Computed values

Task: estimate the r2SCAN meta-GGA result for La2GaGe3 (No. 69).
Answer: average La Bader charge 1.45 e, average Ga Bader charge -0.42 e and average Ge Bader charge -0.82 e

Q: What does r2SCAN meta-GGA give for Hf4Se (No. 122)?
A: The average Hf Bader charge is 0.42 e and the average Se Bader charge is -1.67 e.

Task: estimate the r2SCAN meta-GGA result for ZrGa2 (No. 141).
Answer: imaginary dielectric function ε2 (interband only) at 3 eV 18 and imaginary dielectric function ε2 (interband only) at 5 eV 12

Q: What does r2SCAN meta-GGA give for PbSnV2O8 (No. 12)?
A: The E_above_hull is 0.0 meV/atom, the atomisation energy per atom is 5.38 eV/atom, the calculated density is 5.08 g/cm³ and the ΔEf with SOC is -2.170 eV/atom.

Q: What does HSE06 hybrid DFT give for Cs4IrH6 (No. 167)?
A: The calculated electronic band gap Eg with SOC included is 0.00 eV.

Q: What does r2SCAN+U give for iron(II) hydroxychloride (No. 12)?
A: The Vzz(Cl) is 1.68 ×10²¹ V/m², the ηQ(Cl) is 0.05, the modulus of the chlorine nuclear quadrupole coupling e²Qq/h is 3.32 MHz and the highest NQR transition frequency for Cl is 1.66 MHz.

Q: What does r2SCAN+U give for Bi3Mn2Sb3O14 (No. 166)?
A: The minimum antimony–oxygen bond distance d_min is 1.95 Å, the minimum manganese–oxygen bond distance d_min is 2.02 Å and the minimum bismuth–oxygen bond distance d_min is 2.36 Å.

Task: estimate the r2SCAN meta-GGA result for Ba6AgIn2N (No. 14).
Answer: indium site moment 0.36 μ_B

Q: What does r2SCAN meta-GGA give for ZrSb (P213)?
A: The Zr 4d electron count per atom (filled states) is 3.2, the DOS-weighted average of E − EF over occupied Zr 4d states is -2.02 eV, the Sb 5s electron count per atom (filled states) is 1.5, the DOS-weighted average of E − EF over occupied Sb 5s states is -9.83 eV, the Sb 5p electron count per atom (filled states) is 3.5 and the DOS-weighted average of E − EF over occupied Sb 5p states is -3.23 eV.

Q: What does r2SCAN meta-GGA give for Sr2Cu2CoO2S2 (No. 139)?
A: The elastic stiffness constant C11 is 178 GPa, the elastic stiffness constant C12 is 74.6 GPa, the elastic stiffness constant C13 is 57.6 GPa, the elastic stiffness constant C33 is 107 GPa, the elastic stiffness constant C44 is 39.7 GPa and the elastic stiffness constant C66 is 57.2 GPa.

Q: What does r2SCAN shifted to the HSE06 gap give for RbNa2RhH6 (No. 164)?
A: The refractive index in the long-wavelength limit is 1.70, the optical dielectric constant is 2.87, the optical constant n at 589 nm is 1.75, the Δn (long-wavelength limit) is 0.025, the 589 nm birefringence is 0.023 and the reciprocal dispersive power is 18.

Task: estimate the r2SCAN+rVV10 result for C16H13NO (No. 2).
Answer: minimum hydrogen–nitrogen bond distance d_min 1.03 Å, minimum carbon–hydrogen bond distance d_min 1.08 Å, minimum carbon–oxygen bond distance d_min 1.24 Å and shortest C–C bond length 1.36 Å

Q: What does r2SCAN meta-GGA give for Mg2PdAu6 (No. 12)?
A: The unscreened Drude plasma frequency ħω_p is 6.25 eV, the minimum unscreened plasma energy over polarizations is 5.90 eV, the −ε1/ε2 at 633 nm is 1.2, the opaque-surface solar absorptance α_sol is 27 %, the daylight transmittance of a 10 nm film is 37 % and the hyperbolic bandwidth is 0.00 eV.

Q: What does HSE06 hybrid DFT give for potassium manganese trichloride (No. 127)?
A: The calculated bandgap is 5.48 eV.

Q: What does r2SCAN+U shifted to the HSE06 gap give for Ce2Ta2O7Cl2 (C2/m)?
A: The calculated blueshift of the absorption onset from the bandgap is 0.04 eV, the direct absorption onset at α = 10 μm⁻¹ is 5.84 eV, the α_direct at λ = 589 nm is 0.00 per μm and the photovoltaic efficiency limit of a 0.5 μm film from direct optical transitions is 9.1 %.

Task: estimate the r2SCAN+U shifted to the HSE06 gap result for Rb3CdNi2F9 (No. 164).
Answer: refractive index in the long-wavelength limit 1.54, optical dielectric constant 2.38, optical constant n at 589 nm 1.55, Δn (long-wavelength limit) 0.001, 589 nm birefringence 0.002 and reciprocal dispersive power 69